NiPtAu2 (space group P2/m) by PBEsol → DOS near EF (about ±0.4 eV) 1.146 states/eV per atom, spin polarisation in the vicinity of the Fermi level -26.32 %, highest phonon frequency at q = 0 for the cell used in the calculation 211.8 cm^-1, largest single-site spin moment (m_max) 0.366 μB, energy of mixing ΔE_mix (reference states: PtAu and NiAu, both in space group R-3m) -9.039 meV/atom